Calculated properties

vdW-DF2 run on SF6 adsorbed on clean cubic TaN(100) (distorted), coverage 0.65 per nm², reacted: split into SF2 (on Ta) and 4 × F (on Ta), 4 S-F bonds opened (remark: the thin slab distorts; the surface is metastable, as it has a lower form) finished: closest bonding distance of adsorbate F to surface Ta = 1.93 Å